Simulation summary

r2SCAN + T-matrix and Boltzmann transport predicts that the Fe interstitial in w-AlN (1×10²⁰ cm⁻³ of defects in the +2 charge state, neglecting phonon-carrier scattering) (remark: this method missed its lab check on dopants that give free carriers; the defect's scattering is probably a little low) has an average phonon-defect scattering rate at 2 THz of 0.71 ns⁻¹, an average phonon-defect scattering rate at 3 THz of 3.9 ns⁻¹, an average phonon-defect scattering rate at 4 THz of 13 ns⁻¹, an average phonon-defect scattering rate at 6 THz of 63 ns⁻¹, an average phonon-defect scattering rate at 8 THz of 120 ns⁻¹ and an average phonon-defect scattering rate at 12 THz of 150 ns⁻¹.

r2SCAN + T-matrix and Boltzmann transport predicts that substitutional Cl on the P site in zinc-blende BP (space group F-43m) (1×10²⁰ cm⁻³ of defects in the +2 charge state, neglecting phonon-carrier scattering) (remark: this method missed its lab check on dopants that give free carriers) has an average phonon-defect scattering rate at 1.5 THz of 0.37 ns⁻¹, an average phonon-defect scattering rate at 2 THz of 1.4 ns⁻¹, an average phonon-defect scattering rate at 3 THz of 15 ns⁻¹, an average phonon-defect scattering rate at 4 THz of 490 ns⁻¹, an average phonon-defect scattering rate at 6 THz of 55 ns⁻¹ and an average phonon-defect scattering rate at 8 THz of 92 ns⁻¹.

PBEsol (partly with r2SCAN force constants) + T-matrix and Boltzmann transport gives As on N's site in wurtzite GaN (space group P63mc) (neutral, 1e20 defects/cm³) (remark: the same calculation in r2SCAN missed its lab check) an average phonon-defect scattering rate at 1 THz of 0.092 ns⁻¹, an average phonon-defect scattering rate at 1.5 THz of 0.62 ns⁻¹, an average phonon-defect scattering rate at 2 THz of 3.2 ns⁻¹, an average phonon-defect scattering rate at 3 THz of 110 ns⁻¹, an average phonon-defect scattering rate at 4 THz of 65 ns⁻¹ and an average phonon-defect scattering rate at 6 THz of 55 ns⁻¹.

PBEsol (partly with r2SCAN force constants) + T-matrix and Boltzmann transport predicts that substitutional Cu on the Al site in zinc-blende AlP (1×10²⁰ cm⁻³ of defects in the -2 charge state, neglecting phonon-carrier scattering) (remark: the same calculation in r2SCAN missed its lab check on dopants that give free carriers; the defect's scattering is probably a little low) has an average phonon-defect scattering rate at 1 THz of 0.15 ns⁻¹, an average phonon-defect scattering rate at 1.5 THz of 1.2 ns⁻¹, an average phonon-defect scattering rate at 2 THz of 9.5 ns⁻¹, an average phonon-defect scattering rate at 3 THz of 120 ns⁻¹, an average phonon-defect scattering rate at 4 THz of 68 ns⁻¹ and an average phonon-defect scattering rate at 6 THz of 64 ns⁻¹.

r2SCAN + T-matrix and Boltzmann transport gives substitutional S on the P site in zinc-blende GaP (space group F-43m) (1×10²⁰ cm⁻³ of defects in the +1 charge state, neglecting phonon-carrier scattering) (remark: this method missed its lab check on dopants that give free carriers; the defect's scattering is probably a little low) an average phonon-defect scattering rate at 0.5 THz of 0.00093 ns⁻¹, an average phonon-defect scattering rate at 1 THz of 0.019 ns⁻¹, an average phonon-defect scattering rate at 1.5 THz of 0.15 ns⁻¹, an average phonon-defect scattering rate at 2 THz of 1.1 ns⁻¹ and an average phonon-defect scattering rate at 3 THz of 17 ns⁻¹.

r2SCAN + T-matrix and Boltzmann transport predicts that a vacancy on As's site in zinc-blende GaAs (space group F-43m) (charge +3, no free-carrier scattering, 1e20 defects/cm³) (remark: this method missed its lab check on dopants that give free carriers; the defect's scattering is probably a little low; a lower structure may have been missed; this charge state may not be the stable one) has an average phonon-defect scattering rate at 0.5 THz of 0.31 ns⁻¹, an average phonon-defect scattering rate at 1 THz of 6.3 ns⁻¹, an average phonon-defect scattering rate at 1.5 THz of 47 ns⁻¹, an average phonon-defect scattering rate at 2 THz of 130 ns⁻¹, an average phonon-defect scattering rate at 3 THz of 110 ns⁻¹ and an average phonon-defect scattering rate at 4 THz of 34 ns⁻¹.

HSE06 (partly with r2SCAN force constants) + T-matrix and Boltzmann transport predicts that the Cu interstitial in BN (space group F-43m) (1×10²⁰ cm⁻³ of defects in the -1 charge state, neglecting phonon-carrier scattering) (remark: the same calculation in r2SCAN missed its lab check on dopants that give free carriers; the defect's scattering is probably a little low; from a small supercell, whose images affect the defect strongly) has an average phonon-defect scattering rate at 3 THz of 1.5 ns⁻¹, an average phonon-defect scattering rate at 4 THz of 9.2 ns⁻¹, an average phonon-defect scattering rate at 6 THz of 380 ns⁻¹, an average phonon-defect scattering rate at 8 THz of 200 ns⁻¹, an average phonon-defect scattering rate at 12 THz of 210 ns⁻¹ and an average phonon-defect scattering rate at 16 THz of 190 ns⁻¹.

r2SCAN + T-matrix and Boltzmann transport gives a vacancy on Si's site in 4H-SiC (space group P63mc) (4H, Si(k) site, q = +2, defect concentration 1×10²⁰ cm⁻³, free-carrier scattering neglected) (remark: this method missed its lab check on dopants that give free carriers; the defect's scattering is probably a little low; the change in the bonds probably reaches beyond the atoms calculated; rough, as its electronic state depends on the k-points; a lower structure may have been missed; this charge state may not be the stable one; sensitive to a small gap between the defect's levels) an average phonon-defect scattering rate at 2 THz of 1.6 ns⁻¹, an average phonon-defect scattering rate at 3 THz of 8.2 ns⁻¹, an average phonon-defect scattering rate at 4 THz of 27 ns⁻¹, an average phonon-defect scattering rate at 6 THz of 150 ns⁻¹, an average phonon-defect scattering rate at 8 THz of 260 ns⁻¹ and an average phonon-defect scattering rate at 12 THz of 160 ns⁻¹.